Simulation summary

Formula & Case & Method & Remark & Segregation energy from the same sort of site in bulk RuAl (negative if bound) (most stable site) [eV] \\
\hline
Ti-for-Ru substitution at the Σ7 [$\bar{1}$11] (321) symmetrical tilt GB of RuAl (CsCl prototype) & solute coverage 1.0 atoms/nm² & RPBE & not checked against measurements & -0.60 \\